Q: What does r²SCAN on HSE06 geometries give for a nearest-neighbor Sr_{Hf}–Sr_{Hf} pair in o-HfO₂ (space group Pca2₁) (charge 0, spin 1, about C1 symmetry, nucleus: O with 1 O at 2.07 Å, 2 Hf at 2.10 to 2.11 Å and 1 Sr at 2.32 Å, with the most spin) (remark: the electron may be partly the host's own; in a test radical the isotropic part was over 25% off the all-electron value)?
A: The isotropic ¹⁷O HFCC is -44.6 MHz and the ¹⁷O anisotropic HFCC A_aniso (A∥ = A_iso + 2A_aniso) is -46.8 MHz.